Computed values

Calculations on an O vacancy holding two H in amorphous In-Ga oxide (In:Ga = 1:5) (mean over sites) with HISS (remark: a learned potential made the glass; not checked against measurements) yield a ΔE‡ of the lowest-barrier H hop among metals, defect charge 0 of 1.07 eV, a metal-to-oxygen transfer barrier for one of two metal-bound H (lowest single hop, giving M–H and OH, charge state 0) of 1.40 eV and a H$_{2}$ formation barrier from two metal-bound H (lowest single hop, charge state 0) of 1.77 eV.

With HSE06 on r²SCAN geometries, we obtain for an O atom (bonded to 4 In; 3.59 Å from the defect) at an O vacancy (charge 0; the missing O was bonded to 2 In and 1 Zn; nearest metals In at 1.6 Å, In at 1.9 Å, Zn at 3.4 Å, Zn at 3.4 Å and Zn at 3.5 Å) in reduced-density amorphous InGaZnO$_{4}$ (ρ = 5.53 g cm⁻³) (remark: such values missed their lab check; a learned potential made the glass) a C_Q (e²qQ/h) of ¹⁷O of 2.22 MHz.

Calculations on the 9-cation-layer rutile (P42/mnm) TiO$_{2}$(001) slab in vacuum (without adsorbed species) with r²SCAN+rVV10 (remark: not checked against measurements) yield a layer-averaged bond length for cation layer 1 (layer 1 outermost, both faces averaged) of 1.823 Å, a layer-averaged bond length for cation layer 2 (layer 1 outermost, both faces averaged) of 1.943 Å, a layer-averaged bond length for cation layer 3 (layer 1 outermost, both faces averaged) of 1.925 Å, a layer-averaged bond length for cation layer 4 (layer 1 outermost, both faces averaged) of 1.944 Å and a layer-averaged bond length for cation layer 5 (layer 1 outermost, both faces averaged) of 1.949 Å.

With DFT-HSE06, we obtain for interstitial oxygen diffusion in c-silicon (path: the lowest for long-range travel, charge 0) a migration energy ΔE$_{m}$ of 2.67 eV.

With r²SCAN+rVV10, we obtain for a surface Ru atom (bonded to 9 Ru, and to Cl of the adsorbate; level with the adsorbate-free surface's top heavy atom; one of 9 alike) beside reacted GeCl4 (split into ClGe (on Ru) and 3 × Cl (on Ru)) on adsorbate-free Ru(0001) (areal coverage of 0.99 per square nanometer) (remark: other products may be lower) a Ru-Ru bond length (min) of 2.56 Å, a longest Ru-Ru bond distance of 2.72 Å and a ruthenium–chlorine bond distance to the adsorbate of 2.51 Å.

With HISS, we obtain for substitutional N on the O site in amorphous In-Ga-O (In:Ga = 1:1) (on a threefold O site with Ga (1.84, 1.84 Å) and In (2.18 Å) neighbors in the defect-free host, Fermi energy at the conduction band edge, with respect to ½N$_{2}$ and ½O$_{2}$) (remark: a learned potential made the glass; not checked against measurements, and a related check on crystals missed; a single hole may be bound too weakly; one site in one model) a defect formation energy, q = 0 of 4.62 eV.

Calculations on *CH$_{3}$OH → *CH$_{2}$OH + *H on t-MoSi$_{2}$(112) (tetragonal phase, Si-terminated) with RPBE//rev-vdW-DF2 (remark: not checked against measurements) yield a ΔE of reaction with adsorbates at infinite separation of -0.42 eV.

With transition-state theory on optB88-vdW//r²SCAN+rVV10, we obtain for the reaction [C4H9S]* + Mo(NtBu)2(NMe2)2 → NMe2* + [C4H9S]Mo(NtBu)2(NMe2) (Mo(NtBu)2(NMe2)2 = bis(tert-butylimido)bis(dimethylamido)molybdenum) at a full inhibitor layer of butanethiol (bound by BuSH → C4H9S* + ½ H2; 5.6 per nm²), less one molecule per cell, on pristine TiN(100) (at a gas pressure of 10 Pa, in a 1.78 nm² simulation cell) (remark: not checked against measurements; from a constrained structure, not a true saddle; its electronic state is in doubt; the reference layer relaxed to a lower form; with estimated vibrations) a log10[k(250 °C)/s⁻¹] for the adsorbed precursor state reacting of -49.5.

With r²SCAN ΔSCF on r²SCAN+rVV10 geometries, we obtain for a C atom (bonded to O and Co; C-O 1.14 Å, C-Co 1.75 Å) of intact adsorbed Co(CO)3(NO) on bare CoSi2(111), ending in a Si-Co-Si trilayer (coverage 0.91 per nm²) (remark: its lab check passed, but had no case like this; at best metastable, as a reacted form is lower) a C 1s BE (vs. E$_{F}$, one-point calibration to experiment) of 286.50 eV.

With a collision-limit estimate on ωB97M(2)//PBE0-D3(BJ), we obtain for the gas-phase reaction MoF(OH)4 → MoF(OH)3 + OH (remark: not checked against measurements) a log10 of the upper-bound first-order rate constant (s⁻¹) in the high-pressure limit at 200 °C of -20.2, a log10 of the upper-bound first-order rate constant (s⁻¹) in the high-pressure limit at 300 °C of -13.6 and a log10 of the upper-bound first-order rate constant (s⁻¹) in the high-pressure limit at 400 °C of -8.9.

Calculations on a-Al$_{2}$O$_{3}$/a-SiO$_{2}$ interface with a nearby oxygen vacancy (1.2 Å into the amorphous Al2O3 from interface 1, total charge 0, reaction: the O vacancy + H2 → 2 H on its cations) with DFT-r2SCAN (remark: one path at one site in one model; only H's modes are counted; not checked against measurements) yield a zero-point energy correction to the forward activation energy, with hydrogen of -0.074 eV, a ZPE correction to E$_{a}$,fwd with D in place of H of -0.052 eV, a zero-point energy correction to the reverse barrier for hydrogen of -0.066 eV, a zero-point correction to the reverse barrier with deuterium of -0.047 eV, a zero-point energy contribution to ΔE of reaction, with hydrogen of -0.008 eV and a zero-point energy correction to the reaction energy, with deuterium of -0.005 eV.

Calculations on the reaction Mo(cht)(CO)3 → Mo(cht)(CO)2* + CO (Mo(cht)(CO)3 = tricarbonyl(cycloheptatriene)molybdenum) at a full inhibitor layer of butanal (bound by butanal → C4H8O*; 0.9 per nm²) on amorphous Si3N4 with 4.3 NH2 and 4.3 NH per nm² (1.16 nm² cell, gas at 10 Pa) with transition-state theory on optB88-vdW//r²SCAN+rVV10 (remark: not checked against measurements; an unconfirmed saddle; its edge-sharing tetrahedra may be unusually reactive; one patch of a glass that a learned potential made; the slab has a lower form; with estimated vibrations) yield an Arrhenius activation energy for reaction from the adsorbed state (250 °C) of 1.36 eV, a log10[k(250 °C)/s⁻¹] for the adsorbed precursor state reacting of -0.6, a log10 of the back-reaction rate constant in s⁻¹ at 250 °C of 6.2 and a log10 of the probability of reaction per gas-surface collision at 250 °C of -9.1.

Calculations on SiBrCl$_{3}$* → SiBrCl$_{2}$* + Cl* on Si-terminated TiSi(210) (b < c < a) with harmonic transition-state theory on RPBE//rev-vdW-DF2 (remark: the reactant is unbound in this method, so this means little) yield a log10(k$_{1}$/s⁻¹), forward step, T = 200 °C of 6.2, a log10(k$_{1}$/s⁻¹), forward step, T = 300 °C of 7.3 and a log10(k$_{1}$/s⁻¹), forward step, T = 400 °C of 8.0.

Calculations on hexagonal Rh$_{5}$Y (space group No. 191) (relaxed using the r2SCAN functional) with LAK yield a mean Fermi velocity v$_{F}$ of 4.52 ×10⁵ m/s.

With RPBE-D3//r²SCAN+rVV10, we obtain for HfCl4 adsorbed on α-quartz SiO2(10-10) with 7.6 vicinal silanols per nm² (0.76 intact molecules per nm²) (remark: the same calculation in r2SCAN+rVV10 missed its lab check) an electronic adsorption energy ΔE$_{ads}$, exothermic negative of -0.70 eV.

Calculations on LaPdAs (space group P63/mmc) (r2SCAN structure) with DFT-HSE06 (remark: its Fermi surface is small, so slight doping could change this greatly) yield a ρ₀λ product along a (constant mean free path approximation) of 135 ×10⁻¹⁶ Ω m², a ρλ along the c axis at constant λ of 513 ×10⁻¹⁶ Ω m² and a resistivity-mean free path product ρλ in the constant-λ approximation (from the orientationally averaged conductivity) of 178 ×10⁻¹⁶ Ω m².

Calculations on dissociation of adsorbed CH$_{2}$NHC into adsorbed CH$_{2}$NC and an adsorbed H atom on Ni-terminated δ-Ni$_{2}$Si(100) (axes b < a < c) with harmonic transition-state theory on optB88-vdW//rev-vdW-DF2 (remark: the same calculation in rev-vdW-DF2 missed its lab check on barriers) yield a log10(k$_{1}$/s⁻¹), forward step, T = 200 °C of 6.0, a log10(k$_{1}$/s⁻¹), forward step, T = 300 °C of 7.4, a log10(k$_{1}$/s⁻¹), forward step, T = 400 °C of 8.3 and a log10 of the reverse rate coefficient in s⁻¹ per surface site at 300 °C, for unit coverages of the reacting species of 1.5.

Calculations on the gas-phase dissociative electron attachment e⁻ + Zr(MeCp)Me → Zr(MeCp) + CH3⁻ with B2GP-PLYP-D3(BJ)//ωB97X-D3(BJ) (remark: not checked against measurements; a ground state's spin is unsure; an electronic state is unsure) yield a thermochemical onset at 0 K of 3.35 eV.

Calculations on the gas-phase dissociative ionization e⁻ + AlMe3(NMe3) → AlMe2(NMe3) + CH3⁺ + 2 e⁻ with PBE0-D3(BJ)//ωB97X-D3(BJ) (remark: not checked against measurements) yield a thermochemical onset at 0 K of 13.51 eV.

With TASK, we obtain for orthorhombic ReAl$_{6}$ (space group No. 63) (remark: not checked against measurements) a combined area of the spin-up and spin-down Fermi surfaces of 10.5 Å⁻², a mean Fermi velocity v$_{F}$ of 6.63 ×10⁵ m/s and a DOS at E$_{F}$ of 0.177 states/(eV atom).

Calculations on decohesion at a (111) layer of interstitial hydrogen atoms in cubic germanium (Ge) (space group No. 227) (1 H per primitive in-plane unit cell (planar density 7.16 × 10¹⁴ cm⁻²), electrically neutral cell, fracture plane between layers originally 2.46 Å apart) with DFT-r2SCAN (remark: not checked against measurements; the electronic state may change as the cut opens; the guests' form in the crystal is probably only metastable) yield a theoretical cohesive strength for rigid-block separation of 5.98 GPa and a change in peak cohesive stress (σ$_{max}$ − σ$_{max}$,pure)/σ$_{max}$,pure of -64.7 %.

With transition-state theory on r²SCAN+rVV10, we obtain for the reaction Si-C + H2O → Si-OH + H-C of one molecule with one Si-C bond in hydrogenated amorphous silicon carbide (SiC:H) with 42% H (modelled as Si40C44H60) (at one 1.92 Å bond picked for a low transition state, with the attacked Si bonded to 1 H and 3 C, and the leaving C to 4 Si at angles of 82°, 110° and 130° to the bond) (remark: not checked against measurements; the glass is a bond-switching model; rough, as the saddle's unstable mode wasn't resolved; no tunnelling or back reaction) a log10 of the pre-exponential factor in s⁻¹ at 900 °C, including the zero-point contribution of 12.3.

With ωB97M-V//ωB97X-D3(BJ), we obtain for the gas-phase dissociative electron attachment e⁻ + BCl2(OMe) → BCl(OMe)⁻ + Cl (remark: not checked against measurements) a thermochemical onset at 0 K of 4.23 eV.

With HISS + transition-state theory with a kT/h prefactor, we obtain for dangling bond on a silicon atom with two Si and one O nearest neighbors, in the vicinity of the interface of the Si(001)/SiO$_{2}$/HfO$_{2}$ stack (0.5 Å into the Si from interface 4, the lower (001) face of Si against SiO2, total charge 0, reaction: Si-H + H2O → Si-OH + H2) (remark: one path at one site in one model; the products have a lower arrangement; not checked against measurements) a log10 k_−1 (k_−1 in s⁻¹, reverse step, ZPE-corrected) at 125 °C of -6.1 and a log10 k_−1 (k_−1 in s⁻¹, reverse step, ZPE-corrected) at 400 °C of 1.9.

With LAK, we obtain for Hf2Ni2Sn (space group P4/mbm) (remark: not checked against measurements; the lattice has imaginary phonons at 295 K in one or more functionals) a ρ₀λ product along a (constant mean free path approximation) of 42.4 ×10⁻¹⁶ Ω m², a ρλ along the c axis at constant λ of 7.96 ×10⁻¹⁶ Ω m² and a direction-averaged ρ₀λ product (constant mean free path approximation) of 17.4 ×10⁻¹⁶ Ω m².

Calculations on a Ga atom (bonded to 4 N at 1.89 to 2.20 Å; 2.0 Å from the defect's centre; 3.2 Å into the GaN from the interface at the N face (000-1) of GaN) at interstitial H (charge +1; 5.2 Å into the GaN from the interface at the N face (000-1) of GaN) in a stack of GaN with SiO$_{2}$ films on its polar faces with PBEsol ΔSCF on HSE06 geometries (remark: atoms' shifts narrowly missed their lab check; one small model of the interface) yield a ΔE$_{B}$(Ga 2p) with respect to the mean E$_{B}$ inside the GaN without the defect of 0.99 eV, an initial-state Ga 2p CLS vs. the mean line of the defect-free GaN interior of 1.03 eV and a ΔE$_{B}$(Ga 2p), final-state component, referred to the average line inside the GaN in the defect-free structure of -0.04 eV.

With HSE06 (relaxed in HSE06), we obtain for H at an interstitial site in amorphous In-Zn oxide (In:Zn = 1:1 at. ratio) (E$_{F}$ at CBM, ½H$_{2}$ as reference state, 162-atom structure no. 1) (remark: a learned potential made the glass; the activation energy is too high, to judge by measurements) a formation energy of the most stable site plus percolation barrier for migration, charge +1 of 0.00 eV.

With RPBE//r²SCAN+rVV10, we obtain for a neutral O atom on N's site in H/GaN(000$\bar{1}$) (θ(H) = 3/4, in-plane cell area 1.05 nm²) (remark: r2SCAN+rVV10 missed its lab check; its electronic state is in doubt; the polar slab has an unscreened field) a segregation energy from the fifth atomic layer to the top atomic layer (a threefold site) (negative if favourable) of -0.75 eV.

Calculations on an ordered monolayer of the thiol C11H24OS (R-SH → RS* + ½ H2, R = 11-hydroxyundecyl) on bare W(110) substrate (surface density 3.54 molecules per nm², 1 in each cell) with rev-vdW-DF2 (remark: this kind of calculation missed its lab check) yield a z$_{max}$(molecules) − z$_{max}$(uncoated surface), excluding H atoms of 11.5 Å.

Calculations on adsorbed O atom on the bare (111) surface of palladium (surface concentration 0.95E14 cm-2) with vdW-DF2 (remark: the same calculation in r2SCAN+rVV10 missed its lab check) yield an electronic adsorption energy ΔE$_{ads}$, exothermic negative of -4.10 eV and an adsorption energy E$_{ads}$, with ½ E(O$_{2}$) as the adsorbate reference of -1.41 eV.

With PW6B95-D3(BJ)//ωB97X-D3(BJ), we obtain for the gas-phase ligand exchange Ir(hfac)(CO)2 + AlH3 → IrH(CO)2 + AlH2(hfac) (hfac: hexafluoroacetylacetonate) (remark: not checked against measurements) a H(TS) − ΣH(isolated starting reactants) at 298 K for step 2 of 2 on the singlet path of -119.3 kJ mol⁻¹.

With DFT-r2SCAN, we obtain for an O atom (bonded to 3 Ga; 3.62 Å from the defect) (the lower in coupling of 2 such) at an O vacancy holding one H (charge -1; as H on metal; the missing O was bonded to 3 Ga; nearest metals Ga at 1.7 Å, Ga at 1.8 Å, Ga at 2.5 Å, Ga at 3.0 Å and Ga at 3.7 Å) in amorphous Ga$_{2}$O$_{3}$ (remark: such values missed their lab check; a learned potential made the glass; metals trap two of the electrons, and in HSE06 such forms are almost never as stable as charge +1) a C_Q (e²qQ/h) of ¹⁷O of -6.33 MHz and an EFG tensor asymmetry of 0.63.